DFT results

formula & symmetry & method & result \\
\hline
Y4BiAs3 & P63/mmc & r2SCAN+rVV10 & band centre from the Fermi level (filled shells, As 4s) -10.72 eV; electrons per atom (filled shells, As 4p) 4.0; band centre from the Fermi level (filled shells, As 4p) -2.66 eV \\
Rb3TlMn2Br8 & P-3m1 & r2SCAN+U+rVV10 & energy of formation -1.5 eV per atom \\
Zn$_{2}$MgBaF$_{8}$ & P$\bar{1}$, No. 2 & r2SCAN shifted to the HSE06 gap & refractive index at 589 nm (at 35° from b) 1.45; refractive index at 589 nm (at 37° from a) 1.47; refractive index at 589 nm (at 25° from c) 1.48 \\
AuBiAgSe$_{3}$ & P2$_{1}$/m, No. 11 & r2SCAN+rVV10 & energy of formation -0.2 eV per atom \\
NaPuWO4(SeO4) & I-4 & r²SCAN & site moments (Pu) 4.45 μB \\
Np$_{3}$GaRb$_{2}$O$_{12}$ & R$\bar{3}$m, No. 166 & r²SCAN & spin polarisation at Fermi level 99 % \\
PuSrCl$_{6}$ & R$\bar{3}$, No. 148 & r2SCAN+U & electrons per atom (filled shells, Pu 6d) 2.2; electrons per atom (filled shells, Pu 5f) 4.8; band centre from the valence band top (filled shells, Pu 5f) -1.55 eV; electrons per atom (filled shells, Cl 3p) 5.4; band centre from the valence band top (filled shells, Cl 3p) -1.32 eV \\
RaHf(BO3)2 & R-3c & r²SCAN & energy above hull 0.0 meV/atom; cohesive energy 6.91 eV/atom; density 6.48 g/cm³; formation energy with spin-orbit coupling -3.185 eV/atom \\
Ag8GaAl4 & Amm2 & r²SCAN & elastic constant (C11) 139 GPa; elastic constant (C12) 78.9 GPa; elastic constant (C13) 74.7 GPa; elastic constant (C22) 166 GPa; elastic constant (C23) 76.1 GPa; elastic constant (C33) 162 GPa \\
Mn2ZrF8 & I-4 & r2SCAN+U & elastic constant (C11) 117 GPa; elastic constant (C12) 70.0 GPa; elastic constant (C13) 68.3 GPa; elastic constant (C33) 166 GPa; elastic constant (C44) 36.2 GPa; elastic constant (C66) 55.0 GPa \\
SnMgLa$_{2}$ & P4/mmm, No. 123 & r²SCAN & elastic constant (C11) 87.8 GPa; elastic constant (C12) 2.2 GPa; elastic constant (C13) 42.7 GPa; elastic constant (C33) 67.0 GPa; elastic constant (C44) 39.2 GPa; elastic constant (C66) 15.1 GPa \\
OsAlBiO$_{6}$ & P312, No. 149 & r²SCAN & electrons per atom (filled shells, Bi 6s) 1.8; band centre from the Fermi level (filled shells, Bi 6s) -9.21 eV; electrons per atom (filled shells, Bi 6p) 1.2; band centre from the Fermi level (filled shells, Bi 6p) -5.15 eV; electrons per atom (filled shells, Al 3p) 0.6; band centre from the Fermi level (filled shells, Al 3p) -5.46 eV \\
FeNa$_{3}$H$_{7}$ & P4$_{2}$/mnm, No. 136 & r²SCAN & mean Bader charge (Na) 0.85 e; mean Bader charge (Fe) 0.53 e; mean Bader charge (H) -0.44 e \\
Fe$_{2}$HfSc & P4/mmm, No. 123 & r²SCAN & electrons per atom (filled shells, Sc 3d) 1.9; band centre from the Fermi level (filled shells, Sc 3d) -1.67 eV; electrons per atom (filled shells, Hf 5d) 3.3; band centre from the Fermi level (filled shells, Hf 5d) -2.25 eV; electrons per atom (filled shells, Fe 3d) 6.8; band centre from the Fermi level (filled shells, Fe 3d) -1.99 eV \\
C$_{11}$H$_{17}$NO$_{2}$ & P2$_{1}$, No. 4 & r2SCAN+rVV10 & mean Bader charge (C) 0.10 e; mean Bader charge (H) 0.14 e; mean Bader charge (O) -1.20 e; mean Bader charge (N) -1.14 e \\
Nb4B3C2 & Cmcm & r²SCAN & plasma frequency 3.52 eV; rms Fermi velocity 5.32 ×10⁵ m/s; resistivity times mean free path 22.5 ×10⁻¹⁶ Ω m²; lowest plasma frequency 1.96 eV; highest plasma frequency 4.23 eV; resistivity times mean free path along best axis 15.9 ×10⁻¹⁶ Ω m² \\
monoclinic copper germanium sulfide & - & r²SCAN & mean Bader charge (Cu) 0.55 e; mean Bader charge (Ge) 1.30 e; mean Bader charge (S) -0.80 e \\
lithium zirconium chloride & P$\bar{3}$1c, No. 163 & r2SCAN + spin-orbit coupling & valence spin splitting 0.00 meV; valence spin splitting coefficient α 0.00 eV Å; conduction spin splitting 0.00 meV; conduction spin splitting coefficient α 0.00 eV Å \\
MoPd2Zn & P4/mmm & r²SCAN & mean Bader basin volume (Mo) 14.4 Å³; mean Bader basin volume (Pd) 16.1 Å³; mean Bader basin volume (Zn) 11.2 Å³ \\
CeMgRuRh & Pmmm & r²SCAN & unscreened plasma energy of free electrons 4.81 eV; least unscreened plasma energy over polarisations 4.35 eV; lowest plasmon 12.50 eV; sunlight absorbed by an opaque piece 42 %; daylight through a 10 nm film 18 %; width of hyperbolic range 0.00 eV \\
Ca2Ag4Ga3Al & P-4m2 & r²SCAN & plasma frequency 6.26 eV; rms Fermi velocity 8.18 ×10⁵ m/s; resistivity times mean free path 10.5 ×10⁻¹⁶ Ω m²; lowest plasma frequency 5.70 eV; highest plasma frequency 6.53 eV; resistivity times mean free path along best axis 9.47 ×10⁻¹⁶ Ω m² \\
Ni$_{2}$Co & Immm, No. 71 & r²SCAN & unscreened plasma energy of free electrons 6.84 eV; least unscreened plasma energy over polarisations 6.42 eV; lowest plasmon 11.80 eV; plasmonic quality −ε1/ε2 at 633 nm 0.45; sunlight absorbed by an opaque piece 28 %; daylight through a 10 nm film 18 % \\
La6Mg5Sn & Cmmm & r²SCAN & interband ε2 (0.5 eV) 36; interband ε2 (0.75 eV) 28; interband ε2 (1 eV) 34; interband ε2 (1.25 eV) 36; interband ε2 (1.5 eV) 28; interband ε2 (2 eV) 19 \\
ScAmSb & P4/nmm, No. 129 & r2SCAN+rVV10 & site moments (Am) 6.78 μB; site moments (Sc) 0.79 μB; site moments (Sb) -0.08 μB \\